Simulation summary

* Y2NiCu (Amm2, no. 38): r2SCAN unscreened Drude plasma energy 4.02 eV, lowest bare plasma energy over all polarisations 3.09 eV, lowest bulk plasmon energy 6.42 eV, plasmonic figure of merit −ε′/ε″ at 633 nm 0.27, solar-weighted absorptance of an optically thick sample 38 %, daylight transmission at 10 nm thickness 29 %
* Rh5CuZn2B2 (P4/mbm, no. 127): r2SCAN unscreened Drude plasma energy 4.64 eV, lowest bare plasma energy over all polarisations 2.64 eV, lowest bulk plasmon energy 15.77 eV, plasmonic figure of merit −ε′/ε″ at 633 nm 0.12, solar-weighted absorptance of an optically thick sample 39 %, daylight transmission at 10 nm thickness 27 %
* CoSbTe (Pmn2_1, no. 31): r2SCAN unscreened Drude plasma energy 1.87 eV, lowest bare plasma energy over all polarisations 1.44 eV, lowest bulk plasmon energy 18.39 eV, onset of interband transitions 0.57 eV, solar-weighted absorptance of an optically thick sample 49 %, daylight transmission at 10 nm thickness 16 %
* Sr7Pt3 (Pnma, no. 62): r2SCAN unscreened Drude plasma energy 1.62 eV, lowest bare plasma energy over all polarisations 1.50 eV, lowest bulk plasmon energy 7.25 eV, plasmonic figure of merit −ε′/ε″ at 633 nm 0.50, solar-weighted absorptance of an optically thick sample 45 %, daylight transmission at 10 nm thickness 45 %
* Ba2PtZn3 (Fmmm, no. 69): r2SCAN unscreened Drude plasma energy 3.99 eV, lowest bare plasma energy over all polarisations 3.35 eV, lowest bulk plasmon energy 8.81 eV, plasmonic figure of merit −ε′/ε″ at 633 nm 0.95, solar-weighted absorptance of an optically thick sample 37 %, daylight transmission at 10 nm thickness 46 %
* Ba2PdPaO6 (P4/mmm): r2SCAN unscreened Drude plasma energy 3.08 eV, lowest bare plasma energy over all polarisations 0.61 eV, lowest bulk plasmon energy 2.12 eV, onset of interband transitions 0.49 eV, transparency window width above the plasmon energy 1.88 eV, solar-weighted absorptance of an optically thick sample 64 %
* Ta4MoCr (P4/mmm, no. 123): r2SCAN unscreened Drude plasma energy 5.93 eV, lowest bare plasma energy over all polarisations 3.58 eV, lowest bulk plasmon energy 14.70 eV, solar-weighted absorptance of an optically thick sample 38 %, daylight transmission at 10 nm thickness 19 %, hyperbolic spectral bandwidth Δ(ħω) 0.00 eV
* YRhAl5 (P4/mmm, no. 123): r2SCAN unscreened Drude plasma energy 4.95 eV, lowest bare plasma energy over all polarisations 3.75 eV, lowest bulk plasmon energy 15.94 eV, solar-weighted absorptance of an optically thick sample 44 %, daylight transmission at 10 nm thickness 23 %, hyperbolic spectral bandwidth Δ(ħω) 0.00 eV